{"formula": "Ag2NiSn", "sg": "F-43m", "case": "-1.5% uniaxial strain along [001], other dimensions held", "xc": "WC", "DOS within ~0.2 eV of EF [states/eV per atom]": 0.432, "avg. Fermi velocity vF [10⁵ m/s]": 7.734, "ΔE vs. the undeformed cell [meV/atom]": 1.261, "σ_uniaxial (tensile > 0) [GPa]": -1.855}
{"formula": "Al2Ag3Ni3", "sg": "R3m", "case": "pressurized to 20 GPa", "xc": "PBEsol", "DOS within ~0.2 eV of EF [states/eV per atom]": 0.466}
{"formula": "Ru2LaAs2", "sg": "I4/mmm", "xc": "r2SCAN", "DOS within ~0.2 eV of EF [states/eV per atom]": 0.481}
{"formula": "Au2CdInSn", "sg": "P-6m2", "xc": "PW91", "DOS within ~0.2 eV of EF [states/eV per atom]": 0.354}